DFT results

| Compound | Symmetry | System | experiment | Method | Calculated band gap [eV] |
|---|---|---|---|---|---|
| HfSiO4 | P6_3mc, hexagonal | - | HfSiO4 (amorphous): band gap 6.0 eV | PBE | 4.8 |
| BiSbSeTe2 | R3m, rhombohedral | nanosheet, number of layers: 2 | - | PBE+D3(BJ) | 0.4 |